According to r2SCAN meta-GGA, ordered Zn₀.₂₅Cd₀.₇₅O (space group Pm3̄m) has a cell volume per atom of 12 Å³ per atom.
At the PET-MAD-S 1.6 (machine-learned potential) level, In₆N₂P₂SbAs (space group P1) shows a G_H of 32.02 GPa, a Hill-averaged Young's modulus of 83.93 GPa, an isotropic Poisson ratio (VRH) of 0.311, an empirically estimated Vickers hardness of 4.835 GPa, an aggregate compressional wave velocity V_P of 4.494 km s⁻¹ and a polycrystalline transverse sound velocity of 2.356 km s⁻¹.
At the r2SCAN meta-GGA level, Ga₃AlN₃Sb (space group Cm) (ε_biax = +2.4% in the (001) plane) shows a maximum distance from Sb to its first-shell neighbors of 2.513 Å and a strain component in the direction normal to (001) of -3.146 %.
At the HSE06 hybrid DFT level, Ga7P4As2Sb (space group R3m) shows a theoretical band gap of 0.6 eV.
According to PBEsol+DMFT, CsVP2 (space group Fd-3m) has a largest local d moment surviving at long times in the paramagnet of 0.218 μ_B, a maximum instantaneous local moment of a d shell of 1.822 μ_B and a mass enhancement m*/m of 1.231.
According to HSE06 hybrid DFT, In3GaP2Sb2 (space group C2/m) (on the lattice of In3GaAs2Sb2) has a lowest optical phonon frequency at Γ (imaginary shown as negative) of -101.1 1/cm.
At the PET-OMat-S (machine-learned potential) level, BeZnS₂ (space group P4̄m2) shows a G_H of 45.62 GPa, a Hill-averaged Young's modulus of 115.0 GPa, a C11 of 146.7 GPa, a C12 of 29.86 GPa, a C13 of 60.20 GPa and a C33 of 125.3 GPa.
At the r2SCAN meta-GGA level, ordered Si₀.₅Ge₀.₂₅Sn₀.₂₅ (space group R3m) (+2.4% (0001) biaxial strain, out-of-plane dimension fixed) shows a strain energy E_s of 14.31 meV per atom and a half-trace of the in-plane stress tensor (compression negative) of 3.821 GPa.
At the HSE06 hybrid DFT level, MgHg₃S₃Te (space group Pmn2₁) shows an electron effective mass m* of 0.11 mₑ.
According to rVV10, LaH₂I (space group P3̄m1) (remark: without LO-TO splitting) has a maximum zone-center phonon frequency (no LO-TO splitting) of 1021 1/cm.
According to PBEsol+SOC, HfTiS₂Se₂ (space group C2/m) has a theoretical band gap of 0.0 eV.
According to MN12-SX, β-strontium carbodiimide (space group R3̄m) has a theoretical band gap of 3.6 eV.
According to r2SCAN meta-GGA, In₃GaAl₃Sb₇ (space group R3m) (remark: without LO-TO splitting) has a maximum zone-center phonon frequency (no LO-TO splitting) of 323 1/cm.
At the r2SCAN meta-GGA level, HfTiGe₂O₈ (space group Pmmm) shows a density of 6.619 g/cm³, a mean NN distance of 1.920 Å, an a of 2.972 Å, a cell length b of 6.453 Å, a c lattice constant of 6.535 Å and a mean distance d_avg of the 6 nearest atoms from the Ti site of 1.983 Å.
According to BEEF-vdW, CaAuSb (space group P6₃mc) has a C33 of 32.44 GPa, a C44 of 21.91 GPa, an isotropic Poisson ratio (VRH) of 0.272, an aggregate compressional wave velocity V_P of 3.019 km s⁻¹, a polycrystalline transverse sound velocity of 1.688 km s⁻¹ and a θ_D from elastic constants of 188.2 K.
According to r2SCAN meta-GGA, Li4AuBr5 (space group R3m) has a hole effective mass m_h* harmonically averaged over directions of 1.454 mₑ.
According to SOGGA, β′-TiNi₂Al has an average DOS within approximately ±0.2 eV of the Fermi level of 0.850 states/eV per atom and an average electron speed at the Fermi level of 3.054 10⁵ m/s.
At the r2SCAN meta-GGA level, ordered Hf₀.₇₅Zr₀.₂₅O₂ (space group P4̄m2) shows a cell volume per atom of 11 Å³ per atom.
According to HSE06 hybrid DFT, Rb₂WOCl₅ (space group I4mm) (uniaxial strain ε = +0.75% along [001]) has a theoretical band gap of 0.0 eV.
At the DFT (PBEsol) level, Hf₃ZrC₂N₂ (space group P4mm) shows a cell volume per atom of 12 Å³ per atom.
At the HSE06 hybrid DFT level, Pd3CuNi2In6 (space group R-3) shows a ΔE_f of -0.3 eV/atom.
At the DFT (PBEsol) level, wurtzite zinc monoxide shows an isotropic average of the lattice thermal conductivity tensor at 300 K of 47.98 W m⁻¹ K⁻¹, a lattice thermal conductivity perpendicular to the c axis at 300 K of 46.34 W m⁻¹ K⁻¹, a lattice thermal conductivity parallel to c (300 K) of 51.23 W m⁻¹ K⁻¹ and an average lattice thermal conductivity of the isotopically pure crystal at 300 K of 53.07 W m⁻¹ K⁻¹. Experiment gives ZnO (P63mc) a thermal conductivity of 0.54 W/(cm K) (wurtzite, 300 K), a thermal conductivity of 60 W/(m K) (wurtzite, in the basal plane) and a thermal conductivity of 54 W/(m K) (single crystal, along c, 300 K).
At the r²SCAN+D3(BJ) level, VNbO₅ (space group P4/nmm) (remark: doubtful) shows an electron effective mass m* of 1.59 mₑ.
According to r²SCAN+rVV10, Pt₈Ga (space group I4/mmm) has an average DOS within approximately ±0.2 eV of the Fermi level of 0.903 states/eV per atom.